crystal  space group  measured  theory  remark  aggregate compressional wave velocity V$_{P}$ [km/s]  transverse wave speed c$_{T}$ in a polycrystalline solid [km/s]  Debye temperature from elastic wave velocities [K]
W3Fe4Ga  Pmmm  -  DFT (r2SCAN)  -  4.812  2.409  338.1
Ti$_{4}$Mn$_{3}$Ir  Pmmm  -  DFT (r2SCAN)  doubtful  5.544  3.096  428.4
Mg2Zn4GeO8  I4/mmm  -  DFT-PBEsol  -  6.835  3.701  567.8
TlLi₂AsSe₃S  Cm  -  DFT-PBEsol  -  2.995  1.616  187.2
Hf$_{10}$Zn$_{4}$AlGa  Cmmm  -  DFT-PBEsol  doubtful: it relaxed to a cell whose proportions differ from the given one's by over 8%  3.917  2.055  259.0
CsRbNiCl$_{5}$  Imm2  -  SOGGA  -  2.583  1.436  153.7
FePtCu$_{2}$  P4mm  -  DFT-PBEsol  -  4.853  2.494  359.4
zinc-blende indium(III) phosphide  F$\bar{4}$3m  longitudinal speed of sound = 5.13 km/s (zincblende, 300 K), transverse speed of sound = 3.1 km/s (zincblende, 300 K), Debye temperature = 321 K (zincblende, 300 K)  MACE-MPA-0 (machine-learned potential)  -  4.856  2.510  279.8
SnNi$_{2}$Se$_{2}$S  C2/m  -  DFT-PBEsol  -  4.054  2.120  271.0
CaTi$_{2}$In$_{2}$Ga$_{2}$  Imm2  -  hybrid DFT (HSE06)  -  4.869  2.778  338.3
Ti$_{3}$Te  Pm$\bar{3}$n  -  PET-OMat-S (machine-learned potential)  -  4.853  2.328  299.6
TiMnIrGe  F$\bar{4}$3m  -  PET-OMat-S (machine-learned potential)  -  5.566  3.048  424.4
ThNiPb  F$\bar{4}$3m  -  SevenNet-l3i5 (machine-learned potential)  -  3.711  1.722  198.9
YScIrZn  F$\bar{4}$3m  -  PET-OMAD-S (machine-learned potential)  -  4.246  1.998  252.7
In$_{3}$Ga$_{3}$NP$_{4}$As  P1  -  PET-OMAD-S (machine-learned potential)  -  5.034  2.761  331.0
W$_{2}$Mo$_{8}$AlNi  P$\bar{1}$  -  DFT-PBEsol  -  5.924  3.036  410.7